| crystal | symmetry | theory | magnetic moment [μB/atom] |
|---|---|---|---|
| MnLuSi | #62 | r²SCAN | 0.00 |
| AlGaCoO<sub>4</sub> | #91 | r2SCAN+U | 0.00 |
| Al<sub>3</sub>FeTa<sub>2</sub> | #194 | r²SCAN | 0.00 |
| V<sub>2</sub>Hf | #98 | r²SCAN | 0.00 |
| Ca3RhO6 | R-3 | r²SCAN | 0.00 |
| CoNi<sub>4</sub>Li<sub>5</sub>O<sub>10</sub> | #12 | r2SCAN+U | 0.20 |
| V<sub>6</sub>MgP<sub>4</sub> | #187 | r²SCAN | 0.15 |
| melilite-type Eu<sub>2</sub>P<sub>3</sub>N<sub>7</sub> | - | r²SCAN | 1.00 |
| NbFeO<sub>4</sub> | #12 | r2SCAN+U | 0.00 |
| V<sub>2</sub>NiO<sub>6</sub> | #136 | r2SCAN+U | 0.00 |
| SnPbKBr<sub>6</sub> | #163 | r2SCAN+rVV10 | 0.11 |
| Mn4Pt15Ga | P4/mmm | r²SCAN | 0.92 |
| PuGaSrO<sub>5</sub> | #15 | r²SCAN | 0.38 |
| EuTh4As5 | C2/m, no. 12 | r2SCAN+rVV10 | 0.00 |
| Ag<sub>6</sub>Zr<sub>2</sub>Sc | #166 | r²SCAN | 0.00 |
| Zn<sub>3</sub>Ti<sub>2</sub>Hf<sub>3</sub> | #71 | r²SCAN | 0.17 |
| PaGaInCl<sub>6</sub> | #163 | r2SCAN+rVV10 | 0.11 |
| NiCoSc<sub>4</sub> | #15 | r²SCAN | 0.00 |
| Zn<sub>4</sub>Cu<sub>5</sub>Ti | #123 | r²SCAN | 0.00 |
| Ni<sub>5</sub>Hf | #65 | r²SCAN | 0.20 |
| V<sub>5</sub>Fe<sub>3</sub>O<sub>16</sub> | #3 | r2SCAN+U | 0.12 |
| RhBa<sub>6</sub>Te<sub>2</sub>I<sub>3</sub> | #12 | r2SCAN+rVV10 | 0.08 |
| AmLa<sub>2</sub>O<sub>5</sub> | #15 | r²SCAN | 0.62 |
| ordered Hf<sub>0.25</sub>Ti<sub>0.75</sub>Mn | #123 | r²SCAN | 0.81 |